Calculated properties

| crystal | system | functional | quadrupole coupling eQVzz/h of ⁷⁵As [MHz] | net spin on the atom (in its Voronoi cell) [electrons] |
|---|---|---|---|---|
| cubic GaAs | $\mathrm{As_{i}}$ center, charge 0, spin 1/2, about Cs symmetry, nucleus: As with 4 Ga at 2.42 to 2.46 Å, 4.03 Å from the atom with the most spin, mean of 2 alike | r²SCAN on HSE06 geometries | -13.1 | 0.011 |